First-principles data

* PdTeSe (P3m1, #156), (11-20) face, 9.8 Å thick: DFT-PBE mean NN distance 2.534 Å, geometric slab thickness excluding atomic radii 7.584 Å, shortest interatomic distance d_min 2.470 Å
* M'-yttrium tantalate (P2/c, #13), (010) face, 11.1 Å thick: DFT-PBE valence band maximum below the vacuum level 7.54 eV
* Ta₁₂SnGeSi₂ (Fm-3, #202): LAK (remark: doubtful: it includes the strain energy of another functional's geometry) ΔEf -0.16 eV atom⁻¹
* wurtzite AlN (P63mc), (11-20) surface, 6.3 Å film: DFT-PBE surface formation energy 2.20 J m⁻²
* PtPdSi₂ (P2₁/m, #11): DFT-PBE average volume per atom 15.3 Å^3/atom
* CuAgInSn (P3m1, #156): DFT-PBEsol average volume per atom 20.7 Å^3/atom
* MnCoAl2 (P4/mmm): DFT-PBEsol density of states N(E) averaged over approximately EF ± 0.4 eV 0.737 states/eV per atom, spin polarization near the Fermi level -52.98 %, maximum spin magnetic moment on a single atom 1.675 Bohr magnetons
* tetrapalladium sulfide (Pd₄S) (P-42₁c, #114), (100) face, 7.7 Å thick: SevenNet-l3i5 (machine-learned potential) surface formation energy 1.01 J m⁻²